Simulation summary

chromium aluminum boride (CrAlB) (Cmcm), spin-orbit: if heavy
functional: phonons alone in r²SCAN, at 300 K
phonon-limited resistivity at 300 K in r2SCAN, with any correction for spin-orbit coupling: 29.51 μΩ cm
mean free path of electrons at 300 K in r2SCAN, with any correction for spin-orbit coupling: 12.6 nm